First-principles data

According to LDA, the (010) surface of AgTlSe in Pnma (6.9 Å film) has a calculated band gap of 0.74 eV.
Measurements on bulk Ga2O3 (α, corundum, R-3c) find a band gap of 5.1 eV. According to GGA-PBEsol, alpha-gallium oxide(0001) surface (d_slab = 4.5 Å) has a calculated band gap of 2.40 eV.
In the lab, bulk AlSb (phase not stated) shows a band gap of 1.6 eV (indirect, conduction minimum at X). According to PW91, aluminum antimonide(1 0 0) surface in No. 119 (d_slab = 5.5 Å) has a calculated band gap of 0.00 eV.
Measurements on bulk CuI (zincblende, F-43m) find a band gap of 3.1 eV. According to HSE, a sheet of CuI in P3m1 (2 layers) has a calculated band gap of 3.08 eV.